First-principles data

With HSE06, we obtain for ZrPdSi(10-10) (P-62m) (thickness t = 11.4 Å) a theoretical energy gap of 0.00 eV. Calculations on the (10-10) surface of UAu2 (P6/mmm) (4.1 Å film) with GAM (remark: not the ground state) yield a theoretical energy gap of 0.00 eV. With HISS+SOC, we obtain for the (001) surface of FrCdI3 (C2/m) (12.2 Å film) a theoretical energy gap of 4.15 eV. With SCAN+rVV10, we obtain for the (010) surface of MgCdS2 (Pmmn) (7.9 Å film) a theoretical energy gap of 1.59 eV. With HSE12, we obtain for KNa<sub>2</sub>P (Pmmn) a theoretical energy gap of 1.08 eV. With sX-LDA, we obtain for the (010) surface of Cd2HgSSe2 (Cmc21) (7.4 Å film) a theoretical energy gap of 1.76 eV. Calculations on NaAg<sub>2</sub>AsO<sub>4</sub> (I-42m) with HSE06 yield a theoretical energy gap of 2.24 eV. With HISS, we obtain for CrV<sub>2</sub>MoN<sub>4</sub>(11-20) (P3m1) (thickness t = 4.1 Å) a theoretical energy gap of 0.00 eV. With HSE06, we obtain for the (11-20) surface of VPdS2 (P-6m2) (7.7 Å film) a theoretical energy gap of 0.00 eV. Calculations on Ni<sub>3</sub>W (Pm-3m) with HSE06 yield a theoretical energy gap of 0.00 eV. With HSE06, we obtain for LaZn<sub>2</sub>In(001) (Pmma) (thickness t = 15.3 Å) a theoretical energy gap of 0.00 eV. With HSEsol, we obtain for Sr<sub>2</sub>Pt<sub>4</sub>Si<sub>3</sub>(100) (I-4m2) (thickness t = 8.3 Å) a theoretical energy gap of 0.00 eV. Calculations on MnCoPtAl(110) (F-43m) (thickness t = 8.4 Å) with LDA yield a theoretical energy gap of 0.00 eV. With SCAN+rVV10, we obtain for ScIBr (P2<sub>1</sub>/m) a theoretical energy gap of 0.00 eV. With HSE06, we obtain for the (100) surface of EuRh2Ge2 (I4/mmm) (4.1 Å film) a theoretical energy gap of 0.00 eV. With HSEsol, we obtain for Cu<sub>2</sub>GeS<sub>2</sub>Te(100) (Imm2) (thickness t = 3.9 Å) a theoretical energy gap of 1.39 eV. With HSE06, we obtain for a film, in (010) orientation, of Au<sub>4</sub>CuGa (~11 Å thick ({001} of the parent tetragonal lattice)) a theoretical energy gap of 0.00 eV. With HSE06, we obtain for LaPt<sub>3</sub>Au (Imm2) a theoretical energy gap of 0.00 eV. With HISS+SOC, we obtain for Bi<sub>3</sub>GaO<sub>6</sub>(001) (P2<sub>1</sub>/c) (thickness t = 16.2 Å) a theoretical energy gap of 3.12 eV. With MS-PBEl, we obtain for In2B2PSb3 (P-4m2) a theoretical energy gap of 0.00 eV. Calculations on HfSe<sub>2</sub> (Pca2<sub>1</sub>) with HSE06 yield a theoretical energy gap of 1.50 eV. In the lab, HfSe2 (CdI2 type, P-3m1) shows a band gap of 1.13 eV (indirect, optical absorption). With PBEsol, we obtain for the (010) surface of Cs4IrO4 (C2/m) (6.7 Å film) a theoretical energy gap of 0.39 eV. Calculations on Zn<sub>2</sub>In<sub>4</sub>Se<sub>5</sub>S<sub>3</sub> (Pm) with HSE06+D3(BJ) yield a theoretical energy gap of 0.83 eV. With HSE06, we obtain for ordered NbW<sub>0.5</sub>Mo<sub>0.5</sub>(110) (P4/mmm) (thickness t = 6.8 Å) a theoretical energy gap of 0.00 eV.